Simulation summary

Q: What does DD-PBE0 give for interstitial O in amorphous In-Zn-O with an In/Zn atomic ratio of 1/5 (at a site where it rests at charge 0 as a peroxide ion, with O bonded to In at 2.19 Å, Zn at 2.32 Å, and O bonded to Zn at 1.99 Å, Zn at 2.02 Å, In at 2.34 Å) (remark: a learned potential made the glass; not checked against measurements, and a related check on crystals missed; a single hole may be bound too weakly; one site in one model; includes a lasting rearrangement of the glass)?
A: The correlation energy U including structural relaxation is -0.07 eV.

Task: estimate the HSE result for interstitial O in amorphous In-Zn oxide (In:Zn = 1:1) (at a site where it rests at charge 0 as a peroxide ion, with O bonded to Zn at 2.16 Å, In at 2.18 Å, In at 2.30 Å, and O bonded to Zn at 2.16 Å, In at 2.16 Å, In at 2.39 Å) (remark: a learned potential made the glass; not checked against measurements, and a related check on crystals missed; a single hole may be bound too weakly; one site in one model; a lower form of another sort isn't counted).
Answer: correlation energy U including structural relaxation -1.18 eV

Q: What does r²SCAN give for V_O defect in the interface region of Al2O3 on GaN(0001) (1.1 Å into amorphous Al2O3 from interface 2 (N face, (000-1), of GaN), site bonded to 3 Al) (remark: one site in one model; a nearby site is lower; a lower state of another sort isn't counted; the defect moves or rebonds away from this site; a lower structure may be missing; the same calculation in HSE06 missed its lab check)?
A: The disproportionation energy U_eff for 2 D^q → D^(q+1) + D^(q−1), q = +1 is 0.11 eV.

Task: estimate the HISS result for V_N defect in the interface region of SiO2 on GaN(1-100) (0.6 Å from interface 2 on the GaN side, at a site with 3 Ga and 1 Si nearest neighbours) (remark: one site in one model; the defect moves or rebonds away from this site; includes a wider rearrangement of the stack; not converged with the cell's size; the same calculation in HSE06 missed its lab check).
Answer: disproportionation energy U_eff for 2 D^q → D^(q+1) + D^(q−1), q = +2 -0.80 eV and disproportionation energy U_eff for 2 D^q → D^(q+1) + D^(q−1), q = +1 2.37 eV

Q: What does HSE06 (relaxed in HSE06) give for interstitial O in amorphous In-Zn-O with an In/Zn atomic ratio of 1/3 (at a site where it rests at charge 0 as a peroxide ion, with O bonded to Zn at 2.07 Å, In at 2.28 Å, In at 2.41 Å, and O bonded to Zn at 2.05 Å, Zn at 2.10 Å, In at 2.22 Å) (remark: a learned potential made the glass; not checked against measurements, and a related check on crystals missed; one site in one model; includes a lasting rearrangement of the glass)?
A: The correlation energy U including structural relaxation is -0.20 eV.

Q: What does HISS give for O interstitial in amorphous In-Ga-Zn-O (In:Ga:Zn = 2:1:2) (at a site where it rests at charge 0 as a peroxide ion, with O bonded to Ga at 1.88 Å, Zn at 2.01 Å, and O bonded to In at 2.12 Å, Zn at 2.16 Å, In at 2.50 Å) (remark: a learned potential made the glass; not checked against measurements, and a related check on crystals missed; a single hole may be bound too weakly; one site in one model)?
A: The correlation energy U including structural relaxation is -1.07 eV.

Task: estimate the HISS result for a molecule of O2 occupying an interstice in an amorphous oxide of Ga and Zn in the atomic ratio 1:5 (site next to a void, relaxing at q = 0 to triplet O2 with one O–Zn bond of 2.38 Å and no metal bond on the other O) (remark: a learned potential made the glass; not checked against measurements, and a related check on crystals missed; one site in one model; includes a lasting rearrangement of the glass).
Answer: correlation energy U including structural relaxation 0.57 eV

Q: What does r²SCAN give for V_O defect in the interface region of a-SiO2 on a-InGaZnO4 (z = 1.3 Å into a-InGaZnO4 (z = 0 at interface 1), bonding neighbors: 1 Ga, 2 In) (remark: one site in one model; not converged with the cell's size; a lower structure may be missing; the same calculation in HSE06 missed its lab check)?
A: The disproportionation energy U_eff for 2 D^q → D^(q+1) + D^(q−1), q = +1 is -1.32 eV.